First-principles data

MoTi₃(110) surface (Imma, no. 74), film thickness 4.5 Å / r2SCAN meta-GGA / DOS near EF (about ±0.2 eV): 1.297 states/eV per atom
MgCrO4 (C2/m), neutral O vacancy (site 2 of 5), 24-atom cell, from the pure elements / r2SCAN meta-GGA / E_form: 3.45 eV